Simulation summary

Q: What does DFT-r2SCAN give for the (230) face of MgZnGaSbN4 [Pc, no. 7]?
A: The surface energy is 1.41 J/m².

Q: What does DFT-r2SCAN give for SrCaSn2Se2S2 [I4/mmm]?
A: The energy of formation is -1.40 eV per atom.

Task: estimate the DFT-r2SCAN result for α-platinum dioxide [P-3m1, no. 164].
Answer: volume 12.0 Å³ per atom

Task: estimate the DFT-r2SCAN result for the (013) face of HfNiGe [Pnma, no. 62] (spin polarisation off).
Answer: surface energy 2.03 J/m²